First-principles data

| Crystal | Space group | Method | Enthalpy of formation [eV/atom] |
|---|---|---|---|
| K3NbSe4 (potassium niobium selenide) | Pnma, no. 62 | r2SCAN+rVV10 | -1.31 |
| CsRbCeBr6 (cesium rubidium cerium bromide) | P-31c, no. 163 | r2SCAN+rVV10 | -1.88 |
| SrYRh2In4 intermetallic | Amm2, no. 38 | r2SCAN | -0.65 |
| Sr6PtAu2 intermetallic | Pnnm, no. 58 | r2SCAN | -0.63 |
| Co2GaIr2Mn2Si | P-4m2, no. 115 | r2SCAN | -0.50 |
| IPuS | Pmmn, no. 59 | r2SCAN+rVV10 | -1.78 |
| Li3Au3In2 intermetallic | R3m, no. 160 | r2SCAN | -0.49 |
| LaRuGe (lanthanum ruthenium germanide) | I4/mmm, no. 139 | r2SCAN | -0.75 |